Calculated properties

Task: estimate the r2SCAN+rVV10 result for the polar o-phase of HfO2 (Pca2₁) (epitaxially strained to the (011) plane of the polar phase at -2% biaxial strain, in its own lowest-energy orientation).
Answer: effective coordination number of Hf 6.8, mean bond length of Hf 2.119 Å, effective coordination number of O 3.4 and mean bond length of O 2.117 Å

Q: What does r2SCAN+rVV10 give for monoclinic P21/c Hf0.5Zr0.5O2 (in-plane cell vectors of the polar phase's (011) plane scaled by +3% biaxial strain, own orientation of lowest energy, one special quasi-random Hf16Zr16O64 cell)?
A: The effective coordination number of Hf is 6.8, the mean bond length of Hf is 2.132 Å, the effective coordination number of Zr is 6.7, the mean bond length of Zr is 2.144 Å, the effective coordination number of O is 3.4 and the mean bond length of O is 2.135 Å.

Q: What does r2SCAN+rVV10 give for P42/nmc HfO2 containing 1.56% uncompensated V_O per O site (Hf32O63 supercell in its lowest-energy orientation, clamped to the 0% biaxially strained (001) plane of the polar phase)?
A: The effective coordination number of Hf is 6.3, the mean bond length of Hf is 2.132 Å, the effective coordination number of O is 3.2 and the mean bond length of O is 2.132 Å.

Task: estimate the r2SCAN+rVV10 result for P42/nmc HfO2 containing 3.12% uncompensated V_O per O site (Hf32O62 supercell in its lowest-energy orientation, clamped to the 0% biaxially strained (001) plane of the polar phase).
Answer: effective coordination number of Hf 6.2, mean bond length of Hf 2.131 Å, effective coordination number of O 3.2 and mean bond length of O 2.131 Å